CrGeSe3 (R-3)
functional: r²SCAN+rVV10
magnetization: 0.31 T

Cd5TeS4 (I-4m2), In on Cd's site, site 4e at 0 0 0.19
functional: r²SCAN+rVV10 with HSE06 band edges
(+/0) level relative to the valence band maximum: 1.36 eV
(+/0) level's depth below the conduction band minimum: 0.02 eV

Ag2CdGeS4 (I-42m), (103) surface, S-terminated, with Ge beneath, from the bulk band edges
functional: r²SCAN
IP: 5.86 eV

Sc2Se2S (C2/m), interstitial Sc
functional: r²SCAN with HSE06 band edges
remark: further charges may be stable
number of unpaired electrons in the +3 charge state: 0.00
number of unpaired electrons in the +2 charge state: 1

Cs2I4O11 (P21/c), interstitial hydrogen (H(i))
functional: r²SCAN with HSE06 band edges
zero-phonon line for hole capture in charge state -1: 2.43 eV
lattice reorganization energy λ (h⁺ capture, initial q = -1): 1.22 eV
luminescence peak if a centre of charge -1 captures a hole radiatively: 1.22 eV
PL band width W(300 K) for hole capture by the -1 state: 0.64 eV

Zn2GaPN4 (I-4), lithium substituting for zinc (LiZn), Wyckoff 2c, x = 0, y = 0.5, z = 0.25
functional: r²SCAN with HSE06 band edges
remark: further charges may be stable
(0/−) level relative to the valence band maximum: 0.54 eV
(0/−) level's depth below the conduction band minimum: 3.34 eV

rock-salt MnSe, (100) surface, MnSe-terminated, with MnSe beneath
functional: r²SCAN
surface energy γ: 0.37 J m⁻²

YPt2B2C (I4/mmm)
functional: r²SCAN
cell volume per atom: 12.8 Å³ per atom